Computed values

Task: estimate the PBE+D4 result for CdMg₂Zn₂O₅ (cadmium magnesium zinc oxide) (Cm, monoclinic) (remark: doubtful).
Answer: hole mass (harmonic mean over directions) 0.713 m_e